Computed values

1. TaIr2Cu (P4/mmm): SCAN formation enthalpy -0.48 eV/atom